We ran RPBE on rescaled rev-vdW-DF2 geometries on S in place of one Co atom in the top plane of the ferromagnetic Co(0001) surface (remark: the same calculation in rev-vdW-DF2 missed its lab check on pure metals) and found that its substitution energy (S taken from gaseous H2S minus H2, Co returned to ferromagnetic solid Co) is -0.60 eV and its segregation energy (from the like site 4.0 Å deep, negative if this site is favored) is -1.76 eV.
When gaseous NbFCl (name: chlorofluoroniobium) is calculated with ωB97M-V without VV10//ωB97X-D3(BJ) (remark: not checked against measurements), the mean static electronic polarizability is 9.34 Å³.
When the N knock-on in AlN (P63mc, No. 186) (hexagonal wurtzite lattice, struck atom bound to 4 aluminum atoms, cell of 192 atoms at 0 K, a single 20.6 eV recoil in the [-1 0.57 0.43 0.55] direction, 33° from heading straight for a bonded atom, initial line of flight missing the aluminum atom 1.6 Å ahead by 1.0 Å) is calculated with r2SCAN molecular dynamics, the potential energy over the perfect crystal's (at 292.05 fs) is 12.79 eV.
When the reaction MoCl5 → MoCl4* + Cl* at a full inhibitor layer of ethanol (bound by EtOH + OH* → C2H5O* + H2O; 4.7 per nm²) on amorphous Ta2O5 with 4.7 OH/nm² (10 Pa gas pressure, 1.27 nm² cell) is calculated with transition-state theory on optB88-vdW//r2SCAN+rVV10 (remark: not checked against measurements; an unconfirmed saddle; one patch of a glass that a learned potential made; the slab has a lower form; with estimated vibrations), the log10 of the rate constant of the reaction from the adsorbed state in s⁻¹ (400 °C) is 9.4.
We ran RPBE on Cu diffusion along the Σ7 (321)[-111] symmetric tilt grain boundary in fcc Au (remark: the same calculation in r2SCAN missed its lab check) and found that its activation energy including any defect formation (along [-111]) is 0.59 eV and its activation energy including any defect formation (along [1-45]) is 0.65 eV.
We ran HSE06 ΔSCF on r2SCAN+rVV10 geometries on a Si atom (in C4H11O2Si; bonded to 2 O and C, and to O of the surface) of the adsorbed product of the step O-Si(nPr)(OMe)2* + H2O → O-Si(nPr)(OH)(OMe)* + MeOH (earlier: Si(nPr)(OMe)3 binds at O-H and loses OMe as MeOH) on (101) surface of α-cristobalite SiO2 with a single-silanol density of 4.9 nm⁻² (surface concentration Γ = 0.61 nm⁻²) (remark: not checked against measurements; the product may have lower forms) and found that its core-level Si 2p3/2 binding-energy shift (relative to Si bonded to 3 O and C in gaseous Si(nPr)(OMe)3) is 0.65 eV.
When the [1-210] step (for a miscut toward (10-10)) on the (10-11) surface of Ru (P63/mmc, No. 194) (vicinal surface: (20-21), unreconstructed, step height: one layer, terrace width: 8.5 Å, terrace termination: short d_12, edge termination: lowest PBEsol energy, min. CN: 8 (Ru)) is calculated with PBEsol, the lowering of the step energy by relaxation (per period) is -13 meV, the number of missing neighbours per period (within 3.15 Å, beyond the terraces') is 0.62, the step period is 2.69 Å and the step height is 2.04 Å.
When the ligand-loss step Co(cyclo[CCHCHCHCH])(ad) → cyclo[CCHCHCHCH](ad) + Co(ad) on the Al/Co-terminated (110) facet of CoAl is calculated with harmonic transition-state theory on RPBE//rev-vdW-DF2 (remark: may include the slab's own magnetism; the program warned about an electronic state; the saddle has no imaginary mode on a rigid slab), the log10 of the backward rate constant in s⁻¹ (300 °C, per site at unit coverages) is 11.5.
When an O atom (bonded to 2 Si of the surface) of reacted O3 (split into 2 × O (on Si) and O (on Co and Si)) on CoSi2(111) without adsorbates, its outer trilayer consisting of one Co plane between two Si planes (surface concentration Γ = 0.91 nm⁻²) is calculated with r2SCAN ΔSCF on r2SCAN+rVV10 geometries (remark: its lab check passed, but had no case like this; other products may be lower), the core-level O 1s binding energy (from the Fermi level, calibrated to one measured line) is 530.95 eV.
We ran r2SCAN+rVV10 on the reaction 1/2 Cl2(g) → Cl(surface) on initially bare Mo(100), after adsorbing 10.1 Cl per nm² (0.79 nm² cell) (remark: this method missed its lab check; r2SCAN+rVV10's magnetism here may be an artefact) and found that its mean reaction energy (from zero up to this coverage) is -3.05 eV and its mean reaction energy (from 7.6 per nm² up to this coverage) is -2.37 eV.
We ran DD-r2SCAN on Se on O's site in InGaZnO4 (P2/m) (with its cations ordered, on the O site with 1 Ga + 3 In neighbours at a mean 2.15 Å, net spin 1 μB at charge +3 and 0 μB at charge +2, in a metastable form at charge +2) (remark: it has rearranged away from the named sites; one charge is never the lowest (negative U); an unsure charge correction) and found that its transition level above valence band (+3/+2) is 1.09 eV and its transition level below conduction band (+3/+2) is 2.99 eV.
We ran optB86b-vdW on r2SCAN geometries on Si vacancy diffusion in C2SiTi3 (P63/mmc, No. 194) (native-atom diffusion, not impurity diffusion) (remark: the same calculation in r2SCAN missed its lab check; diffusion in real samples may be far faster) and found that its activation energy of diffusion with equilibrium vacancies (against bulk Si) is 3.01 eV.
We ran r2SCAN+rVV10 on the polar Pca2₁ phase of HfO2 with 3.12 cat.% Mg and compensating vacancies on 1.56% of O sites (on a (111) polar-phase template at +1% epitaxial strain, in its own energetically favored orientation, one Hf31MgO63 quasirandom configuration) (remark: not checked against measurements) and found that its energy relative to the polar Pca21 film is 0.0 meV per formula unit.
We ran r2SCAN on a H interstitial defect in Si (ground-state configuration along the migration path) (remark: this method missed its lab check) and found that its relaxation volume (charge +1, Fermi level at the valence band top) is 9.3 Å³ and its relaxation volume (charge +1, Fermi level at the conduction band bottom) is 6.5 Å³.
We ran RPBE//r2SCAN+rVV10 on the reaction SiCl2(g) + H* → SiHCl2* (insertion in a surface bond) at a surface Si atom on Si(001)-(2×1):H with a single P atom directly beneath the reaction site (surface cell area 2.36 nm²) (remark: not checked against measurements; other bonds change too) and found that its reaction energy (from the separated reactants to the product) is -1.00 eV.
We ran transition-state theory on RPBE//r2SCAN+rVV10 on the reaction HfCl3* → HfCl2* + Cl* (further dissociation; following HfCl4 → HfCl3* + Cl*; the grafted Hf is bonded to two Ge of the surface) on bare Ge(100), with buckled dimers (p(2×2)) (1.28 nm² cell) (remark: not checked against measurements) and found that its log10 of the rate constant of crossing the barrier in s⁻¹ (100 °C) is -7.9, its log10 of the rate constant of crossing the barrier in s⁻¹ (200 °C) is -3.5, its log10 of the rate constant of crossing the barrier in s⁻¹ (300 °C) is -0.6 and its log10 of the rate constant of crossing the barrier in s⁻¹ (400 °C) is 1.4.
When loss of one H atom from adsorbed SiH2I to the surface, forming SiHI* and H*, on Si-terminated TiSi2 (C54) (111) is calculated with harmonic transition-state theory on RPBE//rev-vdW-DF2, the log10 of the forward rate constant in s⁻¹ (200 °C) is 10.1, the log10 of the forward rate constant in s⁻¹ (300 °C) is 10.5, the log10 of the forward rate constant in s⁻¹ (400 °C) is 10.8 and the log10 of the backward rate constant in s⁻¹ (300 °C, per site at unit coverages) is 9.4.
When a Na interstitial defect in cubic BP (charge state +1, free-carrier scattering neglected, defect concentration 1 × 10²⁰ cm⁻³) is calculated with r2SCAN + T-matrix and Boltzmann transport (remark: this method missed its lab check on dopants that give free carriers), the lattice thermal conductivity at 300 K (with only the defect's force-constant change, as if it had no mass) is 285 W/(m K).
When gaseous Ni(C2H4)(CO)3 (name: tricarbonyl(ethylene)nickel) is calculated with ωB97M-V//ωB97X-D3(BJ), the Ni 3d share of the orbital emptied by vertical ionization is 76 %, the C 2p share of the orbital emptied by vertical ionization is 9 %, the C 2s share of the orbital emptied by vertical ionization is 6 %, the O 2p share of the orbital emptied by vertical ionization is 5 % and the root-mean-square radius of the orbital emptied by vertical ionization is 1.2 Å.
We ran ωB97M-V//ωB97X-D3(BJ) on Br⁺ elimination from OsBr3⁺ in vacuum to yield OsBr2 (remark: not checked against measurements) and found that its dissociation energy at 0 K is 5.44 eV.
When gaseous Ru(OH)4 (name: tetrahydroxoruthenium) is calculated with ωB97X-D3(BJ), the zero-point energy is 1.572 eV.
We ran transition-state theory on HSE06-D3(BJ)//r2SCAN+rVV10 on the reaction Zr(NMe2)4 → Zr(NMe2)3* + NMe2* (Zr(NMe2)4 = tetrakis(dimethylamido)zirconium) on amorphous Al2O3 with 7.2 OH/nm² (10 Pa gas pressure, 1.11 nm² cell) (remark: r2SCAN+rVV10 missed its lab check on sticking probabilities; crowded by its periodic images; includes a surface proton's move; one patch of a glass that a learned potential made; other bonds change too; the saddle may be that of another motion; the slab has a lower form; with estimated vibrations) and found that its log10 of the rate constant of the reaction from the adsorbed state in s⁻¹ (250 °C) is 1.8.
When GaLuPt (Pnma, No. 62) (r2SCAN-relaxed structure, b < a < c) is calculated with r2SCAN + Boltzmann transport with a constant mean free path (remark: this method missed its lab check; a component's sign depends on the scattering that is assumed; the bands' parts of the mean Hall coefficient nearly cancel, so unequal scattering could change even its sign; so anisotropic that a polycrystal's value can lie far from the mean), the ordinary weak-field Hall coefficient at 295 K (negative if electron-like) (field along a) is 2.65 ×10⁻¹⁰ m³/C, the ordinary weak-field Hall coefficient at 295 K (negative if electron-like) (field along b) is -0.075 ×10⁻¹⁰ m³/C, the ordinary weak-field Hall coefficient at 295 K (negative if electron-like) (field along c) is -0.757 ×10⁻¹⁰ m³/C and the ordinary weak-field Hall coefficient at 295 K (negative if electron-like) (averaged over directions) is 0.607 ×10⁻¹⁰ m³/C.
When the reaction HfH2* + 2 F* → Hf vacancy + HfH2F2(g) at a top Hf atom (originally bonded to already come out onto the surface, 6.3 Å from its site, and has 6 F) on fluorinated (-111) facet of m-HfO2 carrying 18.3 F per square nanometre (rebuilt surface, 1.31 nm² simulation cell) is calculated with ωB97M-V//r2SCAN+rVV10 (remark: not checked against measurements; the surface has many rebuilt forms, and lower ones may exist; the surface is metastable, as it has a lower form), the desorption energy of the etch product is 2.78 eV.
When a F interstitial defect next to an As atom occupying a Si lattice site in 4H-CSi (ground-state configuration in each charge state) is calculated with DD-r2SCAN (remark: not checked against measurements), the lowest principal value of the elastic dipole (positive if it expands the crystal) (charge 0) is 14.0 eV, the middle principal value of the elastic dipole (positive if it expands the crystal) (charge 0) is 15.4 eV and the highest principal value of the elastic dipole (positive if it expands the crystal) (charge 0) is 16.2 eV.
When solid Co(C13H15)2 (C13H15 has SMILES CC(C)(C)[c-]1ccc2ccccc21) (molecular solid, space group: P21/c, formula units per primitive cell: 2) is calculated with rev-vdW-DF2, the density is 1.339 g/cm³ and the lattice constant along the unique axis is 10.550 Å.
We ran r2SCAN on WSi2 (I4/mmm) (C11b structure, in compression along [001], other stresses relaxed) (remark: past the first instability in r2SCAN) and found that its strain energy (at 18% compressive strain) is 1225.7 meV/atom, its strain energy (at 20% compressive strain) is 1576.6 meV/atom, its strain energy (at 22% compressive strain) is 2004.4 meV/atom, its strain energy (at 24% compressive strain) is 2521.4 meV/atom, its strain energy (at 26% compressive strain) is 3146.1 meV/atom and its strain energy (at 28% compressive strain) is 3894.3 meV/atom.
When a C atom (in C8H23N4Zr; bonded to 3 H and N; one of 7 alike) of reacted Zr(NMe2)4 (split into C8H23N4Zr (on W) and H (on W)) on bare W(110) (coverage 0.88 per nm²) is calculated with r2SCAN ΔSCF on r2SCAN+rVV10 geometries (remark: not checked against measurements; other products may be lower), the core-level C 1s binding-energy shift (relative to C bonded to 3 H and N in gaseous Zr(NMe2)4, after adding the adsorbate-free surface's work function) is -0.43 eV, the initial-state part of the C 1s shift (relative to C bonded to 3 H and N in gaseous Zr(NMe2)4, after adding the adsorbate-free surface's work function) is 1.99 eV and the final-state (screening) part of the C 1s shift (relative to C bonded to 3 H and N in gaseous Zr(NMe2)4, after adding the adsorbate-free surface's work function) is -2.42 eV.
When the gas-phase ion-pair formation e⁻ + Mo(CO)2(NH3) → Mo(CO)2⁻ + NH3⁺ + e⁻ is calculated with PBE0-D3(BJ)//ωB97X-D3(BJ) (remark: not checked against measurements; a ground state's spin is unsure), the thermochemical threshold energy at 0 K is 9.98 eV.
When the gas-phase dissociative electron attachment e⁻ + BH(OMe) → B(OMe) + H⁻ is calculated with ωB97M-V//ωB97X-D3(BJ) (remark: not checked against measurements), the thermochemical threshold energy at 0 K is 1.47 eV.
When Hf/1H-WS2 monolayer with one upper-face S monovacancy (one Hf atom, no substrate) (deposited from above, final relaxed position) is calculated with r2SCAN+rVV10 (remark: this method missed its lab check), the height above the sheet's mid-plane is 2.00 Å.
When an In atom (neighbours O at 2.12, 2.13, 2.15, 2.20 and 2.23 Å; nearest metal Zn at 3.11 Å; 3.04 Å from the defect) at interstitial H (charge +1; as a hydroxyl; nearest metals In at 2.6 Å, Zn at 2.6 Å, In at 2.7 Å, In at 2.9 Å and In at 3.0 Å) in a-In-Zn-O (cation ratio In:Zn = 1:1) is calculated with r2SCAN (remark: not checked against measurements; a learned potential made the glass; includes a lasting rearrangement of the glass; without the cell's charged background, about 0.2 eV higher per unit of positive charge; with the core hole its sign may differ), the initial-state In 1s binding-energy shift (relative to its element's mean in the defect-free film) is 0.18 eV and the initial-state In 1s binding-energy shift (relative to the same atom without the defect) is 0.32 eV.